a-InGaZnO<sub>4</sub> (low density, 5.24 g/cc), O atom (bonded to 2 In and 2 Zn at 1.91 to 2.22 Å), defect-free, quenched sample 4
functional: DFT (r2SCAN)
remark: such values missed their lab check; a learned potential made the glass
quadrupole coupling C_Q of ¹⁷O: 2.75 MHz
field-gradient asymmetry η: 0.60